Q: What does DFT-r2SCAN give for Co3Rh2 (Immm)?
A: The electrons per atom (filled shells, Co 3d) is 7.6, the band centre from the Fermi level (filled shells, Co 3d) is -2.98 eV, the electrons per atom (filled shells, Rh 4d) is 8.4 and the band centre from the Fermi level (filled shells, Rh 4d) is -3.05 eV.

Task: estimate the r2SCAN+rVV10 result for C6H6CuN2O4 (C2/c).
Answer: electrons per atom (filled shells, Cu 3d) 9.2, band centre from the valence band top (filled shells, Cu 3d) -2.11 eV, electrons per atom (filled shells, C 2p) 2.3, band centre from the valence band top (filled shells, C 2p) -6.07 eV, electrons per atom (filled shells, O 2p) 4.8 and band centre from the valence band top (filled shells, O 2p) -3.74 eV

Task: estimate the r2SCAN+U result for CsRbMnF₅ (Pmmm, no. 47).
Answer: electrons per atom (filled shells, Cs 5p) 6.0, band centre from the valence band top (filled shells, Cs 5p) -6.67 eV, electrons per atom (filled shells, Rb 4p) 6.0, band centre from the valence band top (filled shells, Rb 4p) -9.05 eV, electrons per atom (filled shells, Mn 3d) 4.8 and band centre from the valence band top (filled shells, Mn 3d) -3.45 eV

Q: What does DFT-r2SCAN give for PaFeSi2 (Pnma)?
A: The electrons per atom (filled shells, Si 3p) is 2.6 and the band centre from the Fermi level (filled shells, Si 3p) is -3.64 eV.

Task: estimate the r2SCAN+U result for Li₂FeGeO₄ (Pmn2₁, no. 31).
Answer: electrons per atom (filled shells, Fe 3d) 6.2, band centre from the valence band top (filled shells, Fe 3d) -3.29 eV, electrons per atom (filled shells, Ge 4s) 0.5, band centre from the valence band top (filled shells, Ge 4s) -8.28 eV, electrons per atom (filled shells, Ge 4p) 1.0 and band centre from the valence band top (filled shells, Ge 4p) -5.52 eV

Task: estimate the r2SCAN+rVV10 result for Ba₂Rh₂Sb (C2/c, no. 15).
Answer: electrons per atom (filled shells, Ba 5p) 6.0, band centre from the Fermi level (filled shells, Ba 5p) -13.66 eV, electrons per atom (filled shells, Rh 4d) 8.7, band centre from the Fermi level (filled shells, Rh 4d) -1.90 eV, electrons per atom (filled shells, Sb 5s) 1.7 and band centre from the Fermi level (filled shells, Sb 5s) -9.81 eV

Q: What does r2SCAN+rVV10 give for PbGdAgSe3 (P21/m)?
A: The electrons per atom (filled shells, Ag 4d) is 9.8, the band centre from the valence band top (filled shells, Ag 4d) is -3.87 eV, the electrons per atom (filled shells, Pb 6s) is 2.0, the band centre from the valence band top (filled shells, Pb 6s) is -7.35 eV, the electrons per atom (filled shells, Pb 6p) is 1.5 and the electrons per atom (filled shells, Gd 5d) is 1.9.

Q: What does DFT-r2SCAN give for ScNi₄P₃ (P4/mmm, no. 123)?
A: The electrons per atom (filled shells, Sc 3d) is 2.0, the band centre from the Fermi level (filled shells, Sc 3d) is -2.89 eV, the electrons per atom (filled shells, Ni 3d) is 8.9, the band centre from the Fermi level (filled shells, Ni 3d) is -2.56 eV, the electrons per atom (filled shells, P 3p) is 3.8 and the band centre from the Fermi level (filled shells, P 3p) is -5.64 eV.

Task: estimate the DFT-r2SCAN result for SrMnHfN₃ (P2₁/m, no. 11).
Answer: electrons per atom (filled shells, Mn 3d) 5.3, band centre from the valence band top (filled shells, Mn 3d) -3.48 eV, electrons per atom (filled shells, Hf 5d) 2.0, band centre from the valence band top (filled shells, Hf 5d) -3.85 eV, electrons per atom (filled shells, N 2p) 4.3 and band centre from the valence band top (filled shells, N 2p) -3.74 eV

Task: estimate the DFT-r2SCAN result for Y3Sc4 (C2/m).
Answer: electrons per atom (filled shells, Y 4d) 2.3, band centre from the Fermi level (filled shells, Y 4d) -1.00 eV, electrons per atom (filled shells, Sc 3d) 1.7 and band centre from the Fermi level (filled shells, Sc 3d) -0.83 eV

Q: What does r2SCAN+rVV10 give for C₄H₄BaO₆ (P2₁2₁2₁, no. 19)?
A: The electrons per atom (filled shells, O 2p) is 4.8 and the band centre from the valence band top (filled shells, O 2p) is -3.01 eV.

Q: What does DFT-r2SCAN give for Rh₃PtGa₂ (P2/m, no. 10)?
A: The electrons per atom (filled shells, Rh 4d) is 8.3, the band centre from the Fermi level (filled shells, Rh 4d) is -2.54 eV, the electrons per atom (filled shells, Pt 5d) is 8.8, the band centre from the Fermi level (filled shells, Pt 5d) is -3.66 eV, the electrons per atom (filled shells, Ga 4s) is 1.0 and the band centre from the Fermi level (filled shells, Ga 4s) is -7.51 eV.